| formula | symmetry | case | method | result |
|---|---|---|---|---|
| CdZn6Se3Te4 | R3m | +1% biaxial strain in the (0001) plane | PET-MAD-S 1.6 (machine-learned potential) | E_strain 1.653 meV atom⁻¹; average in-plane stress (tensile positive) 0.973 GPa |
| L10 CuNi | P4/mmm | +2% uniaxial strain along [100] | DFT (PBE) | E_strain 2.372 meV atom⁻¹; uniaxial stress (tension positive) 2.683 GPa |
| MgTe | Fm-3m | +1% biaxial strain in the (001) plane | r2SCAN meta-GGA | E_strain 1.509 meV atom⁻¹; average in-plane stress (tensile positive) 1.006 GPa |
| B1 lead(II) telluride | - | (110) biaxial strain, ε = -0.5% | MACE-MPA-0 (machine-learned potential) | E_strain 0.388 meV atom⁻¹; average in-plane stress (tensile positive) -0.353 GPa |
| VSnS4 | P3m1, No. 156 | (0001) biaxial strain, ε = -1% | PET-OMat-S+D3(BJ) (machine-learned potential) | E_strain 1.784 meV atom⁻¹; average in-plane stress (tensile positive) -1.444 GPa |
| CaC2-type barium peroxide | - | (100)-plane biaxial strain: +1.6%, cell clamped out of plane | DFT (PBE) | E_strain 3.968 meV atom⁻¹; average in-plane stress (tensile positive) 2.168 GPa |
| TiCr3O6 | R3 | +4.5% shear strain between [1-100] and [0001] | PET-OMat-S (machine-learned potential) | E_strain 6.454 meV atom⁻¹; shear component of the stress tensor 4.345 GPa |
| high cristobalite (silicon dioxide) | - | [111] axis strained uniaxially by +2.4% | PET-OMAD-S+D3(BJ) (machine-learned potential) | E_strain 6.011 meV atom⁻¹; uniaxial stress (tension positive) 4.749 GPa |
| beta-gallium(III) oxide | - | (100) biaxial strain, ε = -2% | DFT (PBEsol) | E_strain 6.677 meV atom⁻¹; average in-plane stress (tensile positive) -4.896 GPa |
| ZrTiS6 | - | sheet, +4.5% biaxial strain in its plane | PET-OMAD-S+D3(BJ) (machine-learned potential) | E_strain 31.07 meV atom⁻¹; mean in-plane stress (σ_xx + σ_yy)/2 (negative in compression) 4.699 N/m |
| SnGeSi4N8 | Pm, No. 6 | (001) biaxial strain, ε = -1.5% | PET-MAD-S 1.6 (machine-learned potential) | E_strain 6.098 meV atom⁻¹; average in-plane stress (tensile positive) -5.506 GPa |
| SnGe4Si | C2, No. 5 | under +1.8% shear between [100] and [010] | PET-OMAD-S (machine-learned potential) | E_strain 1.030 meV atom⁻¹; shear component of the stress tensor 0.850 GPa |
| aluminium tantalate | C2/m, No. 12 | (001) biaxial strain, ε = -3.6% | PET-OMAD-S (machine-learned potential) | E_strain 40.42 meV atom⁻¹; average in-plane stress (tensile positive) -15.89 GPa |
| Ta2PSbS2 | Cm, No. 8 | under +1.5% shear between [010] and [100] | PET-OMAD-S (machine-learned potential) | E_strain 0.987 meV atom⁻¹; shear component of the stress tensor 1.061 GPa |
| ZnCdSn2O6 | Cm, No. 8 | [001] axis strained uniaxially by -0.75% | SevenNet-l3i5 (machine-learned potential) | E_strain 0.073 meV atom⁻¹; uniaxial stress (tension positive) -0.233 GPa |
| HfZrTiN3 | P-6m2, No. 187 | (0001) biaxial strain, ε = +1% | PET-OMAD-S (machine-learned potential) | E_strain 3.644 meV atom⁻¹; average in-plane stress (tensile positive) 5.338 GPa |
| MgScSe2I | I-4m2, No. 119 | under +0.75% shear between [001] and [100] | DFT (PBEsol) | E_strain 0.056 meV atom⁻¹; shear component of the stress tensor 0.082 GPa |
| In2Al3P5 | Imm2, No. 44 | (100) biaxial strain, ε = +1% | GFN1-xTB (tight binding) | E_strain 1.888 meV atom⁻¹; average in-plane stress (tensile positive) 1.288 GPa |
| GaAl3N4 | P-43m, No. 215 | (001) biaxial strain, ε = +2% | DFT (PBE) | E_strain 6.801 meV atom⁻¹; average in-plane stress (tensile positive) 4.947 GPa |
| Cd5SSe2Te2 | R3m, No. 160 | (0001) biaxial strain, ε = -3% | DFT (PBE) | E_strain 14.29 meV atom⁻¹; average in-plane stress (tensile positive) -2.321 GPa |
| ScInAl2N4 | I-4, No. 82 | (001) biaxial strain, ε = +2% | MACE-MPA-0 (machine-learned potential) | E_strain 4.252 meV atom⁻¹; average in-plane stress (tensile positive) 2.568 GPa |
| Sr2ZrSnO6 | I4/m | +0.75% biaxial strain in the (001) plane | r2SCAN meta-GGA | E_strain 1.224 meV atom⁻¹; average in-plane stress (tensile positive) 2.171 GPa |
| Cs2HgF4 | I4/mmm, No. 139 | (001)-plane biaxial strain: +3%, cell clamped out of plane | MACE-MPA-0+D3(BJ) (machine-learned potential) | E_strain 8.933 meV atom⁻¹; average in-plane stress (tensile positive) 1.956 GPa |
| manganese iodide | - | sheet, uniaxially strained by -1% along a shortest lattice vector | SevenNet-l3i5 (machine-learned potential) | E_strain 0.242 meV atom⁻¹; σ_2D (uniaxial, tensile positive) -0.156 N/m |